Simulation summary

VASP (PBEsol) gives Ge with 10% Si, doped with 10^19.55 cm⁻³ Ga, grown at 650 °C (remark: in holes, at the solubility limit) a log10 of the doping limit per cm³ of 20.77. HSE06 defect energies in mass action gives Al-doped 4H-SiC (10^20.45 cm⁻³) grown at 2200 °C with an anion share of 1 (remark: in holes, at the solubility limit) a log10 of the doping limit per cm³ of 19.38. VASP (PBEsol) predicts that ZnTe containing 10^19 Li atoms/cm³, grown at 900 °C and anion richness 1 (0 = anion-poor, 1 = anion-rich) (remark: in holes, at the solubility limit) has a log10 of the doping limit per cm³ of 20.38. Our DFT code (r2SCAN) gives GaAs:Be (6% GaSb, [Be] = 10^19.28 cm⁻³, growth temperature 590 °C, anion share 0.7) (remark: in holes, at the solubility limit) a log10 of the doping limit per cm³ of 20.30.